[OFR2] BaLaSn2O6 [Fm-3m]: atomic volume = 14.5 A^3/atom